Simulation summary

TaRe2MoP4 [P3m1] by optB86b-vdW → enthalpy of formation -0.45 eV per atom
Ca3MgCu2 [P4/mmm], (100) biaxial strain, ε∥ = +1%, ε⊥ = 0 by GGA-PBEsol → lowest zone-center optical phonon frequency (negative if imaginary) 68.81 cm⁻¹
NbVS3Te [P3m1] by HSE06+D3(BJ) → net magnetic moment μ 0.03 Bohr magnetons per atom
CsZn4BiAs2 [P4/mmm], uniaxially strained by -1% along [001] by PET-OMat-S (machine-learned potential) → lowest zone-center optical phonon frequency (negative if imaginary) -29.38 cm⁻¹
HfTi2Zn [P4/mmm] by GGA-PBEsol → B0 115 GPa
potassium hexafluorotantalate(V) (KTaF6) [R-3] by GGA-PBEsol → low-frequency dielectric constant 3.7
ordered CdSe0.2Te0.8 [I-4m2] by LDA (remark: doubtful: it includes the strain energy of another functional's geometry) → enthalpy of formation -0.36 eV per atom
Hf2ZrTiSi2 [Fmm2] by PET-OMAD-S (machine-learned potential) → mean atomic volume 17.7 A^3/atom